DFT results

Task: estimate the B2GP-PLYP-D3(BJ)//ωB97X-D3(BJ) result for the gas-phase dissociation Zn(SiH3) → Zn + SiH3 (remark: not checked against measurements).
Answer: bond dissociation energy (BDE) at 0 K 0.59 eV

Q: What does r²SCAN give for polar o-ZrO2 co-doped on the cation sublattice with Sc (12.5%) and Nb (12.5%) (σ = 0, one Zr24Sc4Nb4O64 SQS supercell, coherent polarization reversal with polar/spacer layer exchange) (remark: not checked against measurements; another path to the same state is lower)?
A: The ΔEsw (switching barrier) is 53.9 meV per formula unit.

Task: estimate the LAK on r2SCAN geometries result for an O atom (bonded to 1 Ga and 3 Zn; 3.47 Å from the defect) at an O vacancy (charge +2; the missing O was bonded to 2 Ga and 2 Zn; nearest metals Ga at 2.5 Å, Zn at 2.6 Å, Zn at 3.0 Å, Ga at 3.1 Å and Zn at 3.1 Å) in amorphous Ga-Zn-O with Ga:Zn = 1:1 (remark: such values missed their lab check; a learned potential made the glass).
Answer: oxygen-17 quadrupolar coupling C_Q 2.09 MHz

Task: estimate the PW6B95-D3(BJ)//ωB97X-D3(BJ) result for the gas-phase oxidative-addition pathway from RhCl(PF3) + SiH2Cl2 to RhH(SiHCl2)Cl(PF3) (remark: the same calculation in ωB97M-V missed its lab check on activation energies; a lower saddle may exist; one step's saddle wasn't found in DFT).
Answer: H(TS) − H(separated reactants) at 298 K for triplet step 2 of 2 34.4 kJ/mol

Q: What does transition-state theory on optB88-vdW//r2SCAN+rVV10 give for tris(dimethylamino)(methyl)silane adsorbed on bare Mo(110) surface (slab cell with a surface area of 1.12 nm²) (remark: not checked against measurements)?
A: The activation energy for molecular desorption from the Arrhenius equation at 250 °C is 1.39 eV, the base-10 logarithm of the rate constant for desorption of the intact molecule in s⁻¹ at 150 °C is 5.1, the base-10 logarithm of the rate constant for desorption of the intact molecule in s⁻¹ at 250 °C is 8.3, the base-10 logarithm of the rate constant for desorption of the intact molecule in s⁻¹ at 350 °C is 10.4 and the base-10 logarithm of the rate constant for desorption of the intact molecule in s⁻¹ at 450 °C is 11.9.

Q: What does ωB97M-V/C-PCM//B3LYP-D4 give for the Si-O bond-breaking step in wet etching of SiO2 (modeled by the Si(OH)3-OSiH3 cluster) by liquid water (no further explicit waters, etchant at 1 mol/L, associative path) (remark: this method missed its lab check; the change with temperature is unreliable)?
A: The log10 k (Eyring, per bond, k in s⁻¹, 80 °C, pure water) is -9.0 and the log10 k (Eyring, per bond, k in s⁻¹, 160 °C, pure water) is -6.0.

Q: What does transition-state theory on optB88-vdW//r2SCAN+rVV10 give for RuO4 adsorbed on a full inhibitor layer of aniline (bound by aniline → C6H6N* + ½ H2; 5.4 per nm²), less one molecule per cell, on bare Cu(111) surface (slab cell with a surface area of 1.48 nm²) (remark: not checked against measurements; it binds more strongly between the inhibitors; the adsorbed precursor is ionized, so this holds only at about one per cell; with estimated vibrations)?
A: The activation energy for molecular desorption from the Arrhenius equation at 250 °C is 0.59 eV, the base-10 logarithm of the rate constant for desorption of the intact molecule in s⁻¹ at 150 °C is 8.4, the base-10 logarithm of the rate constant for desorption of the intact molecule in s⁻¹ at 250 °C is 9.7 and the base-10 logarithm of the rate constant for desorption of the intact molecule in s⁻¹ at 350 °C is 10.6.

Task: estimate the r2SCAN-D4//PBE0-D3(BJ) result for the gas-phase reaction Se(OH) → Se + OH (remark: not checked against measurements).
Answer: bond dissociation enthalpy, ΔH_298 276.7 kJ/mol

Q: What does B3LYP-D4/C-PCM give for the second transition state in the aqueous cleavage of the Hf-O bond of Hf(OH)3-OHf(OH)3 (a cluster model of HfO2) by NH2OH (by its O) (3 further explicit waters, etchant at 1 mol/L, a path on which the metal first binds the new group; at this point: H transfer)?
A: The internuclear distance of the scissile Hf–O bond to the leaving group is 2.188 Å and the imaginary frequency (absolute value) is 824 cm⁻¹.

Q: What does HSE06 (partly with r2SCAN force constants) + T-matrix and Boltzmann transport give for a substitutional Ir atom (IrC) in diamond (C) (defect charge +1, carrier-phonon scattering not included) (remark: the same calculation in r2SCAN missed its lab check on dopants that give free carriers; rough, as it's largely extrapolated to long waves; from a small supercell, whose images affect the defect strongly)?
A: The phonon thermal conductivity at 300 K and a defect density of 1 × 10²¹ cm⁻³ is 98.9 W m-1 K-1.

Q: What does ωB97X-D3(BJ) give for gaseous CHClBr (name: bromochloromethyl radical)?
A: The Hirshfeld spin density on Cl is 0.17 and the Hirshfeld spin density on Br is 0.15.

Task: estimate the rev-vdW-DF2 result for the reaction NiO(dmap)* → NiO* + dmap* on Ni(111) (dmap: 1-dimethylamino-2-propoxide) (remark: the saddle has no imaginary mode on a rigid slab; DFT didn't follow the whole path).
Answer: transition-state Ni–O bond length for the bond being broken 3.01 Å, net Bader charge of the adsorbate at the transition state -1.08 e and zero-point energy correction to the forward activation energy -0.04 eV

Q: What does r2SCAN with spin–orbit coupling give for Ru12Sc2P7 (P-6, no. 174) (crystal structure from r2SCAN)?
A: The mean Fermi velocity vF is 2.23 ×10⁵ m/s.

Q: What does r2SCAN+rVV10 give for a free-standing wurtzite (P6_3mc) GaN(0001) slab with 5 cation layers (zero adsorbate coverage) (remark: not checked against measurements; it may have no barrier to the lower form; only metastable)?
A: The layer-resolved ECoN, cation layer 1 from the positive (P+) polar surface is 3.0, the layer-resolved ECoN, cation layer 2 from the positive (P+) polar surface is 3.9, the layer-resolved ECoN, cation layer 3 from the positive (P+) polar surface is 3.9, the layer-resolved ECoN, cation layer 4 from the positive (P+) polar surface is 3.9 and the layer-resolved ECoN, cation layer 5 from the positive (P+) polar surface is 3.7.

Task: estimate the r2SCAN-D4//ωB97X-D3(BJ) result for the gas-phase dissociative electron attachment e⁻ + C5Me5 → C9H12⁻ (SMILES CC1=C(C)C(C)=C(C)[C]1) + CH3 (parent molecule: pentamethylcyclopentadienyl radical) (remark: not checked against measurements).
Answer: 0 K thermochemical threshold energy 2.92 eV

Q: What does LAK on r2SCAN geometries give for a Zn atom (bonded to 4 O; 2.77 Å from the defect) at an O vacancy (charge +2; the missing O was bonded to 1 Ga and 2 Zn; nearest metals Zn at 1.9 Å, Ga at 2.1 Å, Zn at 2.6 Å, Zn at 2.8 Å and Zn at 3.3 Å) in amorphous form of InGaZnO4 (remark: such values missed their lab check; a learned potential made the glass)?
A: The ⁶⁷Zn quadrupolar coupling constant C_Q is 11.3 MHz.

Task: estimate the PBEsol result for Rh3Li (Imm2, no. 44) (r2SCAN-optimized geometry with lattice parameters a < c < b).
Answer: ballistic-limit conductance per cross-sectional area, current crossing the (001) plane 1.01 ×10¹⁵ S/m², ballistic-limit conductance per cross-sectional area, current crossing the (100) plane 1.38 ×10¹⁵ S/m², ballistic-limit conductance per cross-sectional area, current crossing the (010) plane 0.817 ×10¹⁵ S/m², ballistic-limit conductance per cross-sectional area, current crossing the (110) plane 1.36 ×10¹⁵ S/m², ballistic-limit conductance per cross-sectional area, current crossing the (101) plane 1.30 ×10¹⁵ S/m² and ballistic-limit conductance per cross-sectional area, current crossing the (011) plane 1.01 ×10¹⁵ S/m²

Task: estimate the B2GP-PLYP-D3(BJ)//ωB97X-D3(BJ) result for the gas-phase ion-pair formation e⁻ + SiF(NH3) → SiF⁻ + NH3⁺ + e⁻ (remark: not checked against measurements).
Answer: 0 K thermochemical threshold energy 10.03 eV

Q: What does r2SCAN-D4//ωB97X-D3(BJ) give for the fragmentation of an isolated TaCl(OH) molecule into TaCl⁻ and OH upon electron attachment (remark: not checked against measurements; includes a large, rough spin-orbit shift; a ground state's spin is unsure)?
A: The 0 K thermochemical threshold energy is 4.61 eV.

Task: estimate the rev-vdW-DF2 result for the reaction Ru(Me-amd)2* + O* → Ru(CH3NC(CH3)NCH2)(Me-amd)* + OH* on Ru(10-11) (Me-amd: N,N'-dimethylacetamidinate) (remark: this method missed its lab check).
Answer: activation barrier from reactants adsorbed at infinite separation 1.21 eV

Q: What does ωB97M(2)//PBE0-D3(BJ) give for the gas-phase reaction Ta(NEtMe)5 + H2S → Ta(NEtMe)4(SH) + HNEtMe (remark: not checked against measurements; the barrier from the reactants' complex may be much higher)?
A: The HTS − ΣH(separated reactants) at 298 K, one step is 21.6 kJ/mol.

Q: What does r²SCAN give for Bi3Sr4 (I-43d, no. 220) (crystal structure from r2SCAN) (remark: without dispersion, so weakly bound layers or chains may lie too far apart)?
A: The mean Fermi velocity vF is 2.48 ×10⁵ m/s.

Task: estimate the PBEsol result for Al randomly substituted for Zr in ZrAl3 (I4/mmm, no. 139) (Strukturbericht D023, 2.9 defects/100 lattice sites = 12% of Zr sites).
Answer: shortest Zr–Zr distance 3.92 Å, shortest Zr–Al distance 2.79 Å and shortest Al–Al distance 2.72 Å

Q: What does PBEsol give for an adsorbed copper cluster of 3 atoms on single-layer MoTe2 (most stable configuration found, no reaction with the surface) (remark: the same calculation in r2SCAN+rVV10 missed its lab check)?
A: The cluster binding energy per atom vs. separated adatoms on the surface (positive = bound) is 0.52 eV, the detachment energy of one atom to an isolated adatom is 0.87 eV, the E/atom above the bulk metal is 1.81 eV and the average binding energy per atom of the supported cluster, free-atom reference (positive = bound) is 2.27 eV.

Task: estimate the rev-vdW-DF2 result for the saddle point for C migration into the Al/Ni-terminated (110) surface of NiAl (θ_C = 1.4 atoms/nm², between the lowest surface minimum and the lowest subsurface minimum at depth ≤ 2.15 Å).
Answer: vertical offset of C above the highest atoms of the clean substrate -0.46 Å, minimum C–Ni interatomic distance 1.86 Å, minimum C–Al interatomic distance 1.95 Å and partial charge on C from Bader analysis -1.71 e

Task: estimate the r2SCAN+rVV10 result for a free-standing ZrO2 slab (parent phase: polar orthorhombic Pca21, orientation: (101), cation layers: 8) (polar direction c, strained +1.5% along both in-plane directions, compensating ions added per 38 Å² cell: 1 OH⁻ on the positive side, 1 H⁺ on the negative side) (remark: not checked against measurements).
Answer: average M–O_2c bond length on the negative polar face 1.99 Å, mean atoms-in-molecules (AIM) charge per O atom bonded to 2 cations at the negative (P−) polar face -1.25 e, average M–O_3c bond length on the negative polar face 2.17 Å, mean atoms-in-molecules (AIM) charge per O atom bonded to 3 cations at the negative (P−) polar face -1.32 e, mean distance from OH to its 2 neighboring cations at the surface with negative polarization charge 2.26 Å and average Bader charge of OH coordinated to 2 cations on the negatively polarized surface -0.72 e

Task: estimate the ωB97M-V//r2SCAN+rVV10 result for the reaction B2H6(g) → BH3* + BH3(g) (dissociative adsorption) at the two atoms of one dimer (bare Ge and bare Ge) on otherwise hydrogen-terminated Si(001) 2x1 surface (lateral cell area of 2.36 nm²) (remark: r2SCAN+rVV10 missed its lab check on barriers; the products lie above the transition state; the saddle covers only part of the step).
Answer: ΔE‡ (from the adsorbed state) 0.64 eV, apparent activation energy (TS relative to the separated reactants) 0.22 eV and energetic span δE, max(Ej − Ei) with state j after state i, desorption included 0.80 eV

Q: What does r2SCAN+rVV10 on rescaled rev-vdW-DF2 geometries give for substitutional P on one Sc site 2.6 Å below the Sc-terminated ScSi(010) surface (axes c < a < b, P relaxes off the site) (remark: the same calculation in rev-vdW-DF2 missed its lab check on pure metals)?
A: The reaction energy of P-for-Sc substitution by PH3 gas, with 3/2 H2(g) and solid Sc as by-products is 2.82 eV and the energy of the impurity at this site relative to the same kind of site 4.8 Å deep (negative means more stable here) is -0.16 eV.

Task: estimate the DD-r2SCAN result for a substitutional Te atom (TeSi) in diamond cubic Si (lowest formation energy configuration for each q).
Answer: ε(2+/1+) − Ev 0.64 eV, dε(+2/+1)/dP, referenced to the VBM -6 meV/GPa and pressure dependence of the (+2/+1) level depth below EC, d(EC − ET)/dP -11 meV/GPa
In experiments on Si (Fd-3m), the defect level above the valence band is 0.73 eV (for Te, double donor, Te+/Te2+ (A-center), optical threshold, approximate, photo-ESR).

Task: estimate the r²SCAN result for F at the Cu/TiN coincidence phase boundary with (111) planes facing each other and N-terminated TiN (1 solute per 0.66 nm², 4:3 surface unit cell match, twist angle 30°, TiN strain -2.4% and -2.4%) (remark: this method missed its lab check; an idealized interface, with no sites tried inside the TiN).
Answer: solute-induced change in the work of separation per solute atom in the Rice-Wang model, solute on the Cu side after fracture (negative = embrittling) -1.56 eV and segregation-induced change in ideal work of fracture per unit area, solute ending up on the Cu fracture surface -0.38 J m-2

Task: estimate the DD-r2SCAN result for P on the O site (PO) in bixbyite In2O3 (Ia-3, no. 206) (total spin moment of 1 μB in the +2 charge state and 0 μB in the +1 charge state) (remark: it has rearranged away from the named sites; one charge is never the lowest (negative U); such values missed their lab check).
Answer: emission bandwidth at 0 K for electron capture by a center of charge +2 0.44 eV

Task: estimate the rev-vdW-DF2//r2SCAN+rVV10 result for MgCp2 adsorbed on amorphous Si3N4 with 4.3 NH2 and 4.3 NH per nm² (associative (non-dissociative) adsorption at 0.86 nm⁻²) (remark: not checked against measurements; partly dissociated, with a bond stretched by over 18%; one small patch, and a learned potential made the glass; the surface is metastable, as it has a lower form).
Answer: adsorption energy (negative if bound) -1.13 eV